First-principles data

parallel-stacked SnS2 (top)/HfS2 (bottom) bilayer in the AbC AbC configuration, bottom-up stacking notation, uppercase anions, strained into a commensurate 1×1 cell by rev-vdW-DF2 (remark: not checked against measurements) -> potential step ΔV (upper minus lower vacuum) -54.0 mV, interlayer C-mode frequency (rigid-layer approximation) 18.0 cm⁻¹, rigid-layer compressional mode frequency 33.0 cm⁻¹
antiparallel HfS2/GaS heterobilayer with AbbA AcB stacking (HfS2 on top), bottom-up stacking notation, uppercase anions, strained into a commensurate 1×1 cell by HSE06-D3(BJ) on r2SCAN+rVV10 geometries (remark: not checked against measurements) -> potential step ΔV (upper minus lower vacuum) -65.3 mV
a bilayer of α-In2Se3-type Ga2S3 (fourfold side down) in AbBcA AbBcA stacking, sites lettered from the bottom, anions in capitals by optB86b-vdW (remark: not checked against measurements) -> potential step ΔV (upper minus lower vacuum) -2813.9 mV
bilayer of WSSe (S-W-Se from the bottom) in AbA CbC stacking, stacking order: bottom → top, anions: uppercase by HSE06-D3(BJ) on r2SCAN+rVV10 geometries (remark: not checked against measurements) -> potential step ΔV (upper minus lower vacuum) 1434.2 mV
antiparallel bilayer of HfSe2 on GaSe midway between AbbA BaC and AbbA CbA stacking, bottom-up stacking notation, uppercase anions, strained into a commensurate 1×1 cell by rev-vdW-DF2 (remark: not checked against measurements) -> potential step ΔV (upper minus lower vacuum) -45.5 mV
an antiparallel bilayer of GaSe-type AlTe on InSe midway between AbbA BaaB and AbbA CbbC stacking, sites lettered from the bottom, anions in capitals, strained to a common lattice by HSE06-D3(BJ) on r2SCAN+rVV10 geometries (remark: not checked against measurements) -> potential step ΔV (upper minus lower vacuum) 79.9 mV
a bilayer of H-MoSTe (S-Mo-Te from the bottom) on WSe2 in AbA CbC stacking, sites lettered from the bottom, anions in capitals, strained to a common lattice by rev-vdW-DF2 (remark: not checked against measurements) -> potential step ΔV (upper minus lower vacuum) 1290.3 mV, interlayer C-mode frequency (rigid-layer approximation) 14.8 cm⁻¹, rigid-layer compressional mode frequency 26.3 cm⁻¹
R-type WSe2 homobilayer with AbA BcB stacking, under +1% biaxial strain, stacking listed bottom to top, anions in uppercase by rev-vdW-DF2 (remark: not checked against measurements) -> potential step ΔV (upper minus lower vacuum) -57.3 mV, interlayer C-mode frequency (rigid-layer approximation) 15.1 cm⁻¹, rigid-layer compressional mode frequency 25.6 cm⁻¹, ΔEVB at K (two highest valence bands) 66 meV, atom-averaged electrostatic potential of the upper layer minus that of the lower layer -55.5 mV
WSe2-MoSe2-WSe2 sandwich structure with AbA-BaB-AbA stacking order, bottom-up stacking notation, uppercase anions, strained into a commensurate 1×1 cell by HSE06-D3(BJ) on r2SCAN+rVV10 geometries (remark: not checked against measurements) -> potential step ΔV (upper minus lower vacuum) 0.0 mV, out-of-plane 2D polarisation (positive upwards) 0.000 pC/m
R-stacked bilayer H-MoTe2 in the AbA BcB configuration, stacking order: bottom → top, anions: uppercase by rev-vdW-DF2 (remark: not checked against measurements) -> potential step ΔV (upper minus lower vacuum) -58.2 mV, interlayer C-mode frequency (rigid-layer approximation) 16.2 cm⁻¹, rigid-layer compressional mode frequency 24.6 cm⁻¹, ΔEVB at K (two highest valence bands) 68 meV, atom-averaged electrostatic potential of the upper layer minus that of the lower layer -54.7 mV
Bernal-stacked bilayer BN in the parallel Ab Bc configuration, under +4% biaxial strain, stacking listed bottom to top, anions in uppercase by HSE06-D3(BJ) on r2SCAN+rVV10 geometries (remark: not checked against measurements) -> potential step ΔV (upper minus lower vacuum) 134.7 mV
bilayer of WSSe (S-W-Se from the bottom) on MoSe2 in AbA AcA stacking, bottom-up stacking notation, uppercase anions, strained into a commensurate 1×1 cell by optB86b-vdW (remark: not checked against measurements) -> potential step ΔV (upper minus lower vacuum) 683.4 mV
2 QL α-In2Se3 film (AbBcA BaCcB from bottom to top, four-coordinate sides on the outside), under -4% biaxial strain, stacking listed bottom to top, anions in uppercase by rev-vdW-DF2 (remark: not checked against measurements; a layer's own planes slip at some shifts, so it may keep its form only by symmetry) -> potential step ΔV (upper minus lower vacuum) 21.8 mV, interlayer C-mode frequency (rigid-layer approximation) 11.5 cm⁻¹, rigid-layer compressional mode frequency 21.0 cm⁻¹, atom-averaged electrostatic potential of the upper layer minus that of the lower layer 22.9 mV
AbA-BcB-CaC-AbA-BcB stacked MoSe2 with layer number N = 5, stacking order: bottom → top, anions: uppercase by HSE06-D3(BJ) on r2SCAN+rVV10 geometries (remark: not checked against measurements) -> potential step ΔV (upper minus lower vacuum) -190.9 mV, out-of-plane 2D polarisation (positive upwards) -1.690 pC/m
4-layer stack of GaS in AbbA BccB CaaC AbbA stacking, stacking order: bottom → top, anions: uppercase by HSE06-D3(BJ) on r2SCAN+rVV10 geometries (remark: not checked against measurements) -> potential step ΔV (upper minus lower vacuum) -20.9 mV, out-of-plane 2D polarisation (positive upwards) -0.185 pC/m
a parallel bilayer of MoS2 in AbA BcB stacking, at +2% biaxial strain, sites lettered from the bottom, anions in capitals by optB86b-vdW (remark: not checked against measurements) -> potential step ΔV (upper minus lower vacuum) -66.0 mV, interlayer C-mode frequency (rigid-layer approximation) 22.6 cm⁻¹, rigid-layer compressional mode frequency 37.0 cm⁻¹, ΔEVB at K (two highest valence bands) 71 meV, atom-averaged electrostatic potential of the upper layer minus that of the lower layer -64.5 mV